Compound & Case & Method & Remark & Distance from the attacked Ge to the leaving Se [Å] & Distance from the attacked Ge to the molecule's Br [Å] & Distance from the molecule's Br to the transferred H [Å] & Distance from the leaving Se to the transferred H [Å] \\
\hline
non-crystalline GeSe$_2$ & reaction Ge-Se + HBr → Ge-Br + H-Se of one molecule with one Ge-Se bond, once the molecule has reacted with one 2.5 Å bond between the attacked Ge (bonded to 3 Se) and the leaving Se (bonded to 2 Ge, bond angle 93°), selected for its low transition state & r²SCAN+rVV10 & a learned potential made the glass & 3.46 & 2.49 & 2.30 & 1.50 \\